First-principles data

* Nb (Im-3m, No. 229), unsupported 0.94-nm-thick nanosheet with (110) faces, made, d = 4 ML, current parallel to [1-1-1], T = 300 K: PBEsol + non-self-consistent spin-orbit coupling on rescaled r2SCAN geometries (remark: not checked against measurements) ballistic conductance per unit width at E − EF = -0.2 eV 18.9 G₀/nm, ballistic conductance per unit width at E − EF = -0.1 eV 17.9 G₀/nm, ballistic conductance per unit width at E − EF = +0.1 eV 15.2 G₀/nm, ballistic conductance per unit width at E − EF = +0.2 eV 14.9 G₀/nm
* gaseous AsO2F, name: fluorodioxoarsenic: ωB97X-D3(BJ) vibrational zero-point energy 0.233 eV